* h-BN, Al_B–B_N pair, at the measured lattice, charge -1, spin 1/2, about Cs symmetry, nucleus: B with 3 B at 1.62 to 1.82 Å and 1 Al at 1.91 Å, part of the defect and with the most spin: DFT-HSE06 (remark: in a test radical the isotropic part was over 25% off the all-electron value) ¹¹B isotropic HFCC 161 MHz, b(¹¹B) (A∥ = a + 2b) 32.2 MHz
* MFM capacitor at 0 V (ferroelectric: tetragonal P4mm BaTiO3 (001), both electrodes: Pt (001)), 17 cation planes thick, ending in BaO, fcc Pt strained to fit the film, abrupt single-domain model, with La in place of all the outermost cations at its top interface, polarized away from the top interface, reached by spontaneous reversal from the opposite polarity: LDA on r2SCAN+rVV10 geometries (remark: not checked against measurements) shift of the top interface's electron barrier from the stoichiometric interface's (with the stoichiometric capacitor polarized the opposite way) 0.03 eV
* gas-phase insertion Ru(CH3)Cp(CO)2 + SiF2 → Ru(SiF2CH3)Cp(CO)2: ωB97M-V//ωB97X-D3(BJ) Eckart transmission coefficient for the highest-energy transition state at 100 °C 1, Eckart transmission coefficient for the highest-energy transition state at 200 °C 1, Eckart transmission coefficient for the highest-energy transition state at 300 °C 1, Eckart transmission coefficient for the highest-energy transition state at 400 °C 1
* TS1 for aqueous H2O2 oxidation of the Si-Si bond in the silicon cluster SiH2(SiH3)-SiH3, 6 further explicit waters, etchant at 1 mol/L, multistep oxidation; at this point: Si-O forms: B3LYP-D4/C-PCM internuclear distance of the scissile Si–Si bond to the leaving group 2.352 Å, magnitude of the unstable-mode frequency 53 1/cm
* monoclinic ZrO2 (#14), Cl_O–Ta_Zr pair, charge -1, spin 1/2, on the O site with 3 Zr at a mean 2.09 Å, about C1 symmetry, nucleus: Zr with 7 O at 2.07 to 2.30 Å, 3.39 Å from the atom with the most spin: DD-PBE0 on HSE06 geometries (remark: this charge is never the stable one) net spin within the atom's Voronoi cell 0.005 electrons
* α-Al2O3 (0001) (hydroxylated, bridging OH: 15.3 nm⁻²), C atom (in a molecule with no bond to the surface; bonded to 3 H and Pt; one of 3 alike) of intact adsorbed Pt(MeCp)Me3, surface coverage 0.73 nm⁻²: r2SCAN ΔSCF on r2SCAN+rVV10 geometries (remark: its lab check passed, but had no case like this) binding energy Eb of the carbon 1s level with respect to the vacuum level of the surface without adsorbates (calibrated to one measured line) 288.62 eV
* bare Al(111) slab, C atom (bonded to 3 H and Si; one of 2 alike) of intact adsorbed SiMe2(NMe2)2, surface coverage 0.91 nm⁻²: r2SCAN on r2SCAN+rVV10 geometries ground-state Bader charge of C -0.77 e
* Q³ α-cristobalite SiO2(101) surface (4.9 SiOH nm⁻²), band of the O-H stretch of hydrogen-bonded OH bonded to Hf and Si (one mode per cell) at the reacting site before the step O-HfBr3* + H2S → O-HfBr2(SH)* + HBr (earlier: HfBr4 binds at O-H and loses Br as HBr), 1.6 nm² supercell: DFT-PBEsol (remark: not checked against measurements; rough, from few k-points) infrared intensity per cell, sum of the two in-plane polarizations 950 km/mol